{"formula": "Ba₄PdSi₃", "sg": "Pmm2, No. 25", "xc": "DFT (r2SCAN)", "colour parameter L*": 71, "a* value": 0.00, "yellowness (b*)": 2, "metric chroma C*ab": 2}
{"formula": "Nb₂CrMn₃", "sg": "R-3m, No. 166", "xc": "DFT (r2SCAN)", "colour parameter L*": 81, "a* value": 1, "yellowness (b*)": 0.00, "metric chroma C*ab": 1}
{"formula": "Pt₃CuBe₂", "sg": "P4/mmm, No. 123", "xc": "DFT (r2SCAN)", "colour parameter L*": 79, "a* value": -1, "yellowness (b*)": -2, "metric chroma C*ab": 2}
{"formula": "La₂Ag", "sg": "I4/mcm, No. 140", "xc": "DFT (r2SCAN)", "colour parameter L*": 87, "a* value": -5, "yellowness (b*)": 6, "metric chroma C*ab": 8}
{"formula": "Ni₄Cu₃Sn", "sg": "Pmma, No. 51", "xc": "DFT (r2SCAN)", "colour parameter L*": 80, "a* value": 1, "yellowness (b*)": 6, "metric chroma C*ab": 7}
{"formula": "Fe₄IrGa", "sg": "P4/mmm, No. 123", "xc": "DFT (r2SCAN)", "colour parameter L*": 79, "a* value": 2, "yellowness (b*)": 1, "metric chroma C*ab": 2}
{"formula": "YCu4", "sg": "I4/mmm", "xc": "DFT (r2SCAN)", "colour parameter L*": 79, "a* value": 9, "yellowness (b*)": 12, "metric chroma C*ab": 15}
{"formula": "La2Pd4InGa3", "sg": "P-4m2", "xc": "DFT (r2SCAN)", "colour parameter L*": 82, "a* value": -2, "yellowness (b*)": 19, "metric chroma C*ab": 19}
{"formula": "Sc₂NiGe₃", "sg": "Cm, No. 8", "xc": "DFT (r2SCAN)", "colour parameter L*": 79, "a* value": -1, "yellowness (b*)": 2, "metric chroma C*ab": 2}
{"formula": "Sc₂AuSi₃", "sg": "Fmmm, No. 69", "xc": "DFT (r2SCAN)", "colour parameter L*": 77, "a* value": -1, "yellowness (b*)": 4, "metric chroma C*ab": 4}
{"formula": "SrNi3Sn2", "sg": "C2/m", "xc": "DFT (r2SCAN)", "colour parameter L*": 72, "a* value": 2, "yellowness (b*)": 7, "metric chroma C*ab": 7}
{"formula": "ZnIn₆Ga", "sg": "Amm2, No. 38", "xc": "DFT (r2SCAN)", "colour parameter L*": 96, "a* value": 0.00, "yellowness (b*)": 0.00, "metric chroma C*ab": 0.00}